First-principles data

| Crystal | Space group | Case | Method | Remark | Result |
|---|---|---|---|---|---|
| monoclinic Ti3C2N | C2/m | Mo_Ti defect (site 2 of 2), site fraction 1/15 | HSE | doubtful: it includes the strain energy of another functional's geometry | energy of substitution 2.5 eV |
| LaSeF | P63/mmc | - | PET-OMAD-S (machine-learned potential) | - | volume 21 Å^3/atom |
| LaOAt | P4/nmm | - | r²SCAN+D3(BJ) | doubtful | harmonic average of the effective mass of holes over crystal directions 0.575 m_e |
| orthorhombic InAl3P2Sb2 | Cmm2 | Se_Sb defect, site fraction 1/8 | r²SCAN | - | energy of substitution -0.3 eV |
| Y3Sc2 | - | film, in (001) orientation,, ~8 Å slab cut parallel to {11-21} of the hexagonal parent structure, with La occupying the outermost Sc sites | r²SCAN | - | WF 2.7 eV |
| trigonal AuAg4In | P3m1 | - | LDA | - | calculated VBM–CBM gap 0.0 eV |
| tetragonal NbWMo6 | P4/mmm | - | HSEsol | - | D(E) averaged from about 0.4 eV below to about 0.4 eV above E_F 0.385 states/eV per atom |
| monoclinic Ni4ZnAl(1 0 0) surface | C2/m | 11.5-Å-thick slab | r²SCAN | - | average nearest-neighbor distance 2.422 Å; film thickness (nucleus to nucleus) 10.07 Å; minimum interatomic distance 2.369 Å |
| monoclinic Ga4Al4As7Sb | Cm | neutral V_As defect (site 3 of 7), 32-atom simulation cell | SCAN+rVV10 | doubtful: the moment doesn't fit the electron count, so bands are partly filled on this k-mesh | calculated energy separation between the highest filled and lowest empty states 0.000 eV |
| trigonal ordered Si0.5Ge0.125Sn0.375 | P3m1 | neutral Ge_Si defect (site 3 of 4), 32-atom simulation cell | r²SCAN | - | mean radial shift ⟨Δr⟩ of the defect's first neighbours (negative if inward) 0.038 Å; maximum host-atom displacement 0.041 Å |
| tetragonal Pt6CuIn | P4/mmm | neutral Pt_In defect, 32-atom simulation cell | r²SCAN | doubtful: the average over energy may be far from the value at the Fermi level itself, and can even change the other way | D(E) averaged from about 0.4 eV below to about 0.4 eV above E_F 0.839 states/eV per atom |
| tetragonal Zr3Au2In | P4/mmm | - | r²SCAN | - | D(E) averaged from about 0.4 eV below to about 0.4 eV above E_F 0.859 states/eV per atom |
| Y3CoAl3Sn2 | P-62m | - | MACE-MPA-0 (machine-learned potential) | - | lowest optical phonon frequency at Γ (imaginary shown as negative) 93.52 1/cm |
| hexagonal ruthenium monoboride (RuB) | P-6m2 | - | r²SCAN+SOC | - | D(E) averaged from about 0.2 eV below to about 0.2 eV above E_F 0.263 states/eV per atom; Fermi velocity averaged over the Fermi surface 6.961 10⁵ m/s |
| BiO2 | P-1 | Ru substituting for Bi (6-fold site), 1 in 12 | r²SCAN | - | total spin moment m_s of the cell 3 Bohr magnetons; largest single-site spin moment (m_max) 1.689 Bohr magnetons |
| Mg5S3TeSe | Imm2 | - | CAM-B3LYP | - | calculated VBM–CBM gap 4.5 eV |